Simulation summary

Compound, Symmetry, Method, Largest atomic spin magnetic moment [Bohr magnetons]
Cu3O12Sn4Sr, Im-3, AM05, 0.554